DFT results

GeSe2 glass, reaction Se-Se + HCl → Se-Cl + H-Se of one molecule with one Se-Se bond, at one 2.44 Å bond picked as typical, with the attacked Se bonded to 1 Ge and 1 Se, and the leaving Se to 1 Ge and 1 Se at an angle of 93° to the bond | r2SCAN on r2SCAN+rVV10 geometries (remark: barely checked against measurements; a learned potential made the glass; other bonds change too; probably about 0.2 eV too low, to judge by coupled cluster on molecules; the gap nearly closes, so one determinant may be unreliable) | E_TS (vs. free gas + empty glass): 1.92 eV | reaction barrier measured from the molecule's most stable state beside the bond: 2.15 eV
α-cristobalite SiO2(101) slab terminated by 4.9 single Si–OH groups per nm² of surface, etch step (*O)3SiCl + HCl(g) + H2O(g) → (*O)2SiCl2 + *OH + H2O(g) (HCl breaking the Si-O back bond, with H2O as the proton's relay), simulation box with 1.63 nm² in-plane area | RPBE//r2SCAN+rVV10 (remark: r2SCAN+rVV10 missed its lab check on barriers; a higher saddle may lie on the way; a lower path may exist) | transition-state energy relative to the separated reactants: 1.96 eV | E_a,rev (from adsorbed products): 0.55 eV
amorphous SiOCN with 11% H (modelled as Si40O40N18C10H14), reaction Si-C + CH3OH → Si-OCH3 + H-C of one molecule with one Si-C bond, at one 1.98 Å bond picked for a low transition state and for a low product, with the attacked Si bonded to 2 O, 1 N and 1 C, and the leaving C to 2 H and 2 Si at angles of 97°, 109° and 140° to the bond | r2SCAN on r2SCAN+rVV10 geometries (remark: barely checked against measurements; the glass is a bond-switching model; probably about 0.2 eV too low, to judge by coupled cluster on molecules) | E_TS (vs. free gas + empty glass): 0.78 eV | reaction barrier measured from the molecule's most stable state beside the bond: 0.10 eV
Nb2O5 glass, reaction Nb-O + H2 → Nb-H + H-O of one molecule with one Nb-O bond, attack at the Nb of one NbO6 unit, 2 Å bond taken as typical, leaving O shared by 2 Nb with a bridging angle of 163° | r2SCAN+rVV10 (remark: barely checked against measurements; a learned potential made the glass; probably about 0.2 eV too low, to judge by coupled cluster on molecules; the search is unsure in glasses with a metal; reducing the cations instead may be far more favourable; the attacked bond doesn't fully break; a higher saddle may lie on the way) | E_TS (vs. free gas + empty glass): 1.72 eV | reaction barrier measured from the molecule's most stable state beside the bond: 1.29 eV
hydrogenated amorphous SiC with 42 atomic percent hydrogen (simulated as Si40C44H60), reaction Si-CH3 + HBr → Si-Br + CH4 of one molecule with one Si-CH3 bond, site: one bond selected for low TS energy, length: 1.88 Å, attacked Si neighbours: 4 C, leaving C neighbours: 3 H + 1 Si, angles to the bond at C: 106°, 108°, 120° | r2SCAN on r2SCAN+rVV10 geometries (remark: barely checked against measurements; the glass is a bond-switching model; probably about 0.2 eV too low, to judge by coupled cluster on molecules) | E_TS (vs. free gas + empty glass): 1.65 eV | reaction barrier measured from the molecule's most stable state beside the bond: 0.71 eV
amorphous hydrogenated silicon with 10 at.% hydrogen content (simulated as H12Si108), reaction Si-Si + CH3OH → Si-OCH3 + H-Si of one molecule with one Si-Si bond, at one 2.43 Å bond picked for a low product, with the attacked Si bonded to 4 Si, and the leaving Si to 4 Si at angles of 62°, 91° and 119° to the bond | r2SCAN on r2SCAN+rVV10 geometries (remark: barely checked against measurements; a learned potential made the glass; other bonds change too; some cells of the glass have a lower form; probably about 0.2 eV too low, to judge by coupled cluster on molecules; a higher saddle may lie on the way) | E_TS (vs. free gas + empty glass): 1.99 eV
Hf2Si2O5N2 glass, reaction Si-N + HBr → Si-Br + H-N of one molecule with one Si-N bond, lowest identified by screening such bonds | PBE0-D3(BJ) on r2SCAN+rVV10 geometries (remark: barely checked against measurements; a learned potential made the glass; probably about 0.2 eV too low, to judge by coupled cluster on molecules; the search is unsure in glasses with a metal; the molecule may have easier ways to react; the attacked bond doesn't fully break; a higher saddle may lie on the way) | E_TS (vs. free gas + empty glass): 1.69 eV
H-terminated Si(100)-(2×1), one H per dimer atom, etch step (*Si)2SiI2 + I(g) → (*Si)SiI3 + *Si• (I• breaking the Si-Si back bond; once the site has reacted with 1 HI), periodic surface cell, 1.18 nm² in area | HSE06-D3(BJ)//r2SCAN+rVV10 with a ωB97M-V cluster correction (remark: r2SCAN+rVV10 missed its lab check on barriers; a barrierless path may exist; a structure isn't fully relaxed; its electronic state is in doubt; semilocal DFT tends to lower or remove radicals' barriers; without the halogen atom's spin-orbit coupling) | transition-state energy relative to the separated reactants: -0.12 eV